compound  space group  functional  result
BaK2O12Pu3  P-1  r²SCAN+U  K 3p orbital occupancy per atom 6.0; band center ε_3p − E_VBM of occupied K states -12.04 eV; Ba 5p orbital occupancy per atom 5.9; band center ε_5p − E_VBM of occupied Ba states -10.79 eV; Pu 6d orbital occupancy per atom 1.6; band center ε_6d − E_VBM of occupied Pu states -3.48 eV
AsCaIr  Cmcm  r2SCAN  bandwidth of hyperbolic dispersion 0.54 eV; mean interband ε″ (800–2500 nm) 22